Formula & System & Method & Remark & Ga 1s BE shift (initial state only) vs. mean Ga BE of the defect-free film [eV] & Initial-state contribution to the Ga 1s binding energy shift, referenced to the same atom with no defect present [eV] \\
\hline
amorphous InGaZnO4 quenched at 270 K/ps & Ga atom (bonded to 5 O; 2.41 Å from the defect) at interstitial H (charge -1; as a hydroxyl; nearest metals Zn at 2.4 Å, Ga at 2.4 Å, Ga at 2.8 Å, Ga at 3.4 Å and Ga at 3.6 Å) & r2SCAN meta-GGA & not checked against measurements; a learned potential made the glass; metals trap two of the electrons, and in HSE06 such forms are almost never as stable as charge +1; includes a lasting rearrangement of the glass; without the cell's charged background, about 0.2 eV higher per unit of positive charge; with the core hole its sign may differ & -0.14 & 0.03 \\